DFT results

Rh2GeSb (space group Pmc21) / PBEsol / Debye temperature derived from elastic moduli 357.5 K
AlGaNP (space group P-4m2) / PBEsol / Debye temperature derived from elastic moduli 539.9 K
BrI2K2Na (space group Immm) / PBEsol / Debye temperature derived from elastic moduli 148.7 K
AsCaMgSbSr (space group Cmc21) / PBEsol / Debye temperature derived from elastic moduli 266.7 K
Cs2N2S (space group R-3m) / LDA / Debye temperature derived from elastic moduli 190.1 K
BrCl3CsMgRb (space group I4mm) / PBEsol / Debye temperature derived from elastic moduli 174.5 K
In3Mg2Rh (space group R-3m) / PBEsol / Debye temperature derived from elastic moduli 242.3 K
LaAlSeS (space group Pm) / HISS / Debye temperature derived from elastic moduli 332.2 K
GeNiSn (space group F-43m) / PBEsol / Debye temperature derived from elastic moduli 250.6 K
AuBa4C2LiO10 (space group I-42m) / HSE06 / Debye temperature derived from elastic moduli 317.3 K
Nb2Ni (space group P63/mmc) / PBEsol / Debye temperature derived from elastic moduli 302.7 K
CuLi2Rh3S6 (space group R-3) / PBEsol / Debye temperature derived from elastic moduli 340.1 K
AlGa4P4Sb (space group Imm2) / MACE-MPA-0 (machine-learned potential) / Debye temperature derived from elastic moduli 363.9 K
AuKO8Se2 (space group P-1) / PBEsol / Debye temperature derived from elastic moduli 150.8 K
Li4HfS4 (space group I-42m) / HSE12s / Debye temperature derived from elastic moduli 274.6 K
RuSiY2 (space group P4/mmm) / HSE06 / Debye temperature derived from elastic moduli 332.2 K